Simulation summary

amorphous oxide with a metal composition of In:Ga:Zn = 3:1:1, Zn atom (bonded to 4 O; 2.66 Å from the defect) at an O vacancy (charge +2; the missing O was bonded to 3 In and 1 Zn; nearest metals In at 2.5 Å, In at 2.6 Å, Zn at 2.7 Å, In at 2.9 Å and In at 3.4 Å); r²SCAN (remark: not checked against measurements; a learned potential made the glass; without the cell's charged background, about 0.2 eV higher per unit of positive charge; with the core hole its sign may differ); initial-state Zn 1s core-level shift (CLS) from the mean Zn binding energy in the defect-free film: 0.67 eV; initial-state Zn 1s core-level binding energy shift relative to the same atom in the defect-free structure: 0.68 eV
NH₂/H-terminated GaN(101̄0) (one NH₂ per surface Ga, one H per surface N), reaction N-GaCl2* + NH3 → N-GaCl(NH2)* + HCl (co-reactant's ligand exchange; following N-H* + GaCl3 → N-GaCl2* + HCl; the grafted Ga is bonded to one N and one NH2 of the surface), in-plane supercell area of 0.99 nm²; transition-state theory on HSE06-D3(BJ)//r2SCAN+rVV10 (remark: r2SCAN+rVV10 missed its lab check on barriers; a higher saddle may lie on the way; the products lie above the transition state); log10 of the rate constant (s⁻¹) for reaction from the adsorbed state at 300 °C: 4.0; log10 of the rate constant (s⁻¹) for reaction from the adsorbed state at 400 °C: 5.1
interstitial H in amorphous Ga-Sn-Zn oxide (Ga:Sn:Zn = 1:2:4); DD-PBE0 (remark: a learned potential made the glass; not checked against measurements; a larger cell would probably lower r2SCAN's barrier at some sites); inter-site standard deviation of the lowest single-step barrier, metal-bound H to hydroxyl, charge -1: 0.49 eV
Mg diffusing along the Σ11 (113)[11̄0] STGB of fcc Ir; RPBE (remark: the same calculation in r2SCAN missed its lab check); energy of substitutional Mg relative to the lowest-energy Mg configuration there: 0.00 eV; relative energy of the substitutional Mg–vacancy pair on Ir sites, referenced to the most stable Mg state there: 0.88 eV
gaseous Ta(N(CH3)2)4Cl; ωB97X-D3(BJ); electric dipole magnitude: 3.77 D
monolayer CuYP₂S₆ with a CuInP₂S₆-type structure, uniform polarization reversal at fixed lattice; LDA (remark: not checked against measurements); switching energy barrier: 109.69 meV per 10-atom cell
gas-phase abstraction Cu(Me-amd) + O → Cu(CH₃NC(CH₂)NCH₃) + OH, Me-amd: N,N'-dimethylacetamidinate; PW6B95-D3(BJ)//ωB97X-D3(BJ) (remark: the same calculation in ωB97M-V missed its lab check on activation energies; the saddle lies below the separated products); ΔH‡ (298 K, triplet path, vs. separated reactants): -129.1 kJ mol⁻¹
4H-SiC(0001), with one OH on each top Si atom, gain peak (mostly the O-H stretch of hydrogen-bonded OH bonded to Si; the highest in wavenumber of 3 such) in the infrared difference spectrum (after less before, reacting groups only, field normal to the surface, 20 cm-1 line width) of the step O-H* + HfCl4 → O-HfCl3* + HCl, 1.0 nm² cell; r2SCAN+rVV10 (remark: an idealized termination; the product may have lower forms); ν̃_harm: 3699 cm-1
surface step SiI₂N(C(CH₃)(NCH₃))(CH₃)* → Me-amd* + SiI₂* on the Ni/Si-terminated NiSi(010) surface (axes b < a < c), Me-amd: N,N'-dimethylacetamidinate; harmonic transition-state theory on optB88-vdW//rev-vdW-DF2 (remark: the same calculation in rev-vdW-DF2 missed its lab check on barriers); lg(k_fwd/s⁻¹) at 200 °C: 3.3; lg(k_fwd/s⁻¹) at 300 °C: 5.1; lg(k_fwd/s⁻¹) at 400 °C: 6.3; base-10 logarithm of the per-site reverse rate constant in s⁻¹ at 300 °C and unit coverages: -2.6
Al(N(CH₃)₂)3Cl → Al(N(CH₃)₂)3 + Cl (all species adsorbed, Ni₂Al₃(101̄1), Al termination); harmonic transition-state theory on RPBE//rev-vdW-DF2; lg(k_fwd/s⁻¹) at 200 °C: 8.4; lg(k_fwd/s⁻¹) at 300 °C: 9.4; lg(k_fwd/s⁻¹) at 400 °C: 10.1; base-10 logarithm of the per-site reverse rate constant in s⁻¹ at 300 °C and unit coverages: -1.0
SiBrCH3 adsorbed on Si-terminated Mo5Si3(110); RPBE//rev-vdW-DF2 (remark: the same calculation in rev-vdW-DF2 missed its lab check); reaction energy of formation from gaseous CH₄, SiH₄, HBr and H₂: -0.83 eV
gas-phase dissociative electron attachment e⁻ + NbPhCl4 → NbPhCl3⁻ + Cl; B2GP-PLYP-D3(BJ)//ωB97X-D3(BJ) (remark: not checked against measurements); Eth (thermochemical, 0 K): 1.09 eV
MoO₂I₂* dissociation to MoOI₂* + O* on H/Mo(110) with 10.7 H atoms/nm², in-plane cell area 1.12 nm²; harmonic transition-state theory on rev-vdW-DF2 (remark: this method missed its lab check on clean surfaces' barriers; may be too fast, as any rise to the separated fragments isn't counted); log10 of the reactive uptake coefficient at 300 °C, excluding site blocking by the layer: 0.0
HfZrO₄ (HZO) (Pc), point defect Ag_Hf, μ_tot(q = 0) = 1 μB, μ_tot(q = -1) = 0 μB; r²SCAN (remark: such values missed their lab check); Franck–Condon relaxation energy in charge state 0 after a vertical transition from charge state -1: 0.69 eV; HR factor, q = 0, starting at the q = -1 geometry: 17; effective phonon frequency ħΩ for charge state 0 in the 0/-1 configuration coordinate diagram: 30 meV; Franck–Condon relaxation energy in charge state -1 after a vertical transition from charge state 0: 0.82 eV; HR factor, q = -1, starting at the q = 0 geometry: 21; effective phonon frequency ħΩ for charge state -1 in the 0/-1 configuration coordinate diagram: 30 meV
a-Al₂O₃ (7.2 OH/nm²), Ru atom (in a molecule with no bond to the surface; bonded to 7 C) of intact adsorbed tricarbonyl(2,3-dimethylbutadiene)ruthenium, adsorbate coverage of 0.90 per nm²; r2SCAN ΔSCF on r2SCAN+rVV10 geometries (remark: not checked against measurements; one small patch, and a learned potential made the glass; the surface is metastable, as it has a lower form; less sure for a transition metal in a compound); core-level Ru 3d5/2 binding-energy shift (relative to Ru bonded to 7 C in gaseous Ru(dmbd)(CO)3): -0.23 eV; initial-state part of the Ru 3d5/2 shift (relative to Ru bonded to 7 C in gaseous Ru(dmbd)(CO)3): 0.51 eV; final-state (screening) part of the Ru 3d5/2 shift (relative to Ru bonded to 7 C in gaseous Ru(dmbd)(CO)3): -0.74 eV
a-Ga-Zn-O (cation ratio Ga:Zn = 5:1), O atom (bonded to 3 Ga; 3.92 Å from the defect) at an O vacancy holding one H (charge -1; as H on metal; the missing O was bonded to 3 Ga and 1 Zn; nearest metals Ga at 1.6 Å, Ga at 1.7 Å, Ga at 2.3 Å, Zn at 2.6 Å and Ga at 3.4 Å); HSE06 on r2SCAN geometries (remark: such values missed their lab check; a learned potential made the glass; metals trap two of the electrons); ¹⁷O NMR quadrupolar coupling parameter C_Q: 5.17 MHz
adsorbate-free W (110) facet, Al atom (in C4H10AlO; bonded to O and C, and to 2 W of the surface) of the adsorbed product of the step AlMe2(OiPr) → AlMe(OiPr)* + Me*, adsorbate coverage of 0.88 per nm²; r2SCAN+rVV10 (remark: the product may have lower forms); Al-O bond distance: 1.82 Å; Al-C bond distance: 1.96 Å; shortest adsorbate–surface Al–W distance: 2.65 Å; longest Al–W bond length to the surface: 2.94 Å; vertical position with respect to the top non-H surface atom prior to adsorption: 2.2 Å
amorphous In-Ga oxide (In:Ga = 1:2), O atom (bonded to 3 Ga; 3.76 Å from the defect) at interstitial H (charge -1; as H on metal; nearest metals In at 1.8 Å, In at 2.0 Å, Ga at 2.7 Å, Ga at 2.9 Å and Ga at 3.0 Å); r²SCAN (remark: such values missed their lab check; a learned potential made the glass; usually not the lowest form at this charge); ¹⁷O NMR quadrupolar coupling parameter C_Q: 5.62 MHz; asymmetry parameter η of the electric field gradient tensor: 0.45
N dangling bond bonded to two Si, close to the interface of Si₃N₄ on polar Al₀.₂₅Ga₀.₇₅N faces, 4.8 Å into the amorphous Si3N4 from interface 2, the N face, (000-1), of Al0.25Ga0.75N against Si3N4, total charge 0, reaction: N-H → bare N + H on a nearby anion; r²SCAN (remark: one path at one site in one model; not checked against measurements); energy of the initial state relative to the neutral passivated site alone: 0.26 eV; energy of the transition state relative to the neutral passivated site alone: 0.41 eV; energy of the final state relative to the neutral passivated site alone: 0.07 eV
C (carbon) (Fd3̄m), Sn_C–O_C complex, charge -1, spin 1/2, about C1 symmetry, nucleus: C with 4 C at 1.48 to 1.56 Å, 1.48 Å from the atom with the most spin; PBEsol on HSE06 geometries; isotropic ¹³C hyperfine coupling constant: -16.2 MHz; dipolar ¹³C hyperfine coupling constant T (A∥ = a_iso + 2T): 1.75 MHz; net spin within the atom's Voronoi cell: 0.011 electrons
amorphous In-Ga-Zn oxide (In:Ga:Zn = 10:1:1), O atom (bonded to 3 In and 1 Zn; 2.83 Å from the defect) at an O vacancy holding one H (charge -1; as H on metal; the missing O was bonded to 4 In; nearest metals In at 2.0 Å, In at 2.5 Å, In at 2.5 Å, Ga at 2.7 Å and In at 3.2 Å); r²SCAN (remark: such values missed their lab check; a learned potential made the glass; it may ionize in a larger cell; metals trap two of the electrons, and in HSE06 such forms are almost never as stable as charge +1; includes a lasting rearrangement of the glass); ¹⁷O NMR quadrupolar coupling parameter C_Q: 5.53 MHz; asymmetry parameter η of the electric field gradient tensor: 0.52
CCC adsorbed on Co/Si-terminated CoSi2(110); rev-vdW-DF2 (remark: this method missed its lab check); formation energy ΔEf with respect to gaseous CH₄ and H₂: 5.49 eV
non-crystalline In₂O₃, O atom (bonded to 3 In; 3.98 Å from the defect) at an O vacancy holding one H (charge -1; as H on metal; the missing O was bonded to 4 In; nearest metals In at 1.9 Å, In at 2.2 Å, In at 2.4 Å, In at 2.4 Å and In at 3.4 Å); r²SCAN (remark: such values missed their lab check; a learned potential made the glass; it may ionize in a larger cell; metals trap two of the electrons, and in HSE06 such forms are almost never as stable as charge +1; includes a lasting rearrangement of the glass); ¹⁷O NMR quadrupolar coupling parameter C_Q: 4.99 MHz; asymmetry parameter η of the electric field gradient tensor: 0.41
rutile SnO2 (P42/mnm), Tc on Sn's site, charge 0, spin 3/2, about D2h symmetry; HSE06; spin population summed over all O atoms: 0.50 electrons; spin population summed over all Sn atoms: 0.05 electrons; spin population summed over all Tc atoms: 2.45 electrons
amorphous phosphosilicate with a 1:8 phosphorus-to-silicon atom ratio (represented by Si₃₂P₄O₇₄), reaction Si-O + CH3OH → Si-OCH3 + H-O of one molecule with one Si-O bond, for the bond with the lowest-lying transition state identified; r2SCAN+rVV10 (remark: barely checked against measurements; the glass is a bond-switching model; probably about 0.2 eV too low, to judge by coupled cluster on molecules); reaction barrier measured from the molecule's most stable state beside the bond: 0.74 eV
amorphous In-Ga-Zn oxide (In:Ga:Zn = 4:1:1), In atom (bonded to 5 O; 3.30 Å from the defect) at interstitial H (charge -1; as H on metal; nearest metals Zn at 1.7 Å, In at 1.8 Å, Ga at 2.8 Å, In at 3.3 Å and In at 3.4 Å); r²SCAN (remark: such values missed their lab check, which had only other elements; a learned potential made the glass; usually not the lowest form at this charge; the sign means little, as η is near 1); ¹¹⁵In quadrupolar coupling constant C_Q: 117 MHz; asymmetry parameter η of the electric field gradient tensor: 0.93
H adatom on Al-terminated RuAl(100) at an Al precoverage of 7.4 nm⁻², in-plane cell area 1.07 nm²; r2SCAN+rVV10//rev-vdW-DF2 (remark: the same calculation in rev-vdW-DF2 missed its lab check on clean surfaces; the clean surface was searched harder than the layer); shift in adsorption energy vs. the clean surface (positive if weaker): 0.11 eV
pristine Si₀.₅Ge₀.₅(100) in the p(2×2) asymmetric-dimer configuration, one impact of a neutral 50 eV Ar atom, incidence angle 0° from the normal, aiming point displaced 0.1 Å from the centre of the widest gap between the outermost atoms, closest approach of the incident line 0.51 Å to Ge 2.9 Å down and 1.52 Å to Ge 4.3 Å down from the top, substrate temperature 0 K, depths taken below the uppermost host atom, with negative values above it; r2SCAN molecular dynamics (remark: one trajectory, not a mean); kinetic energy of the target slab 28.8 fs into the simulation: 9.42 eV; kinetic energy of the target slab 53.6 fs into the simulation: 25.91 eV; kinetic energy of the target slab 85.5 fs into the simulation: 21.24 eV; kinetic energy of the target slab 115.4 fs into the simulation: 14.80 eV; kinetic energy of the target slab 144.4 fs into the simulation: 9.35 eV; kinetic energy of the target slab 184.8 fs into the simulation: 7.83 eV
otherwise H-covered Si(111), reaction F* + H* → HF(g) (recombinative desorption) at two neighbouring top atoms (Si-F and Si-H), 1.15 nm² cell; r2SCAN+rVV10; change in the reaction energy on including ZPE, with the products fully separated: -0.04 eV
reaction Ru(dmpd)2* → Ru(dmpd)* + dmpd* on Ru(10-15) precovered with 5.9 NH per nm², 1.69 nm² cell, dmpd: 2,4-dimethylpentadienyl; RPBE//rev-vdW-DF2 (remark: the layer rearranges into a higher form than its reference, and a lower one may exist; the search may have missed a lower arrangement of the layer; DFT didn't follow the whole path; the top lies below the separated reactants or products); energy of the activated complex relative to the reactant in the gas phase: 1.70 eV
a 5-atom W cluster on bare monoclinic WO3(001), unreacted with the surface; PBEsol (remark: the same calculation in r2SCAN+rVV10 missed its lab check; an atom lies within the surface; may include a change of the surface itself; the flat form isn't level); E(heaped or upright) − E(flat-lying): -1.82 eV
amorphous oxide with a metal composition of In:Ga:Zn = 1:1:4, Zn atom (neighbours O at 1.98, 1.98 and 1.99 Å; H at 1.59 Å; nearest metal Zn at 2.95 Å; 1.59 Å from the defect) at an O vacancy holding one H (charge -1; as H on metal; the missing O was bonded to 1 Ga and 2 Zn; nearest metals Zn at 1.4 Å, Ga at 1.8 Å, Zn at 2.0 Å, Zn at 3.4 Å and In at 3.6 Å); HSE06 on r2SCAN geometries (remark: such values missed their lab check; a learned potential made the glass; it may ionize in a larger cell; metals trap two of the electrons, and in HSE06 such forms are almost never as stable as charge +1); C_Q (e²qQ/h) of ⁶⁷Zn: -19.4 MHz; asymmetry parameter η of the electric field gradient tensor: 0.64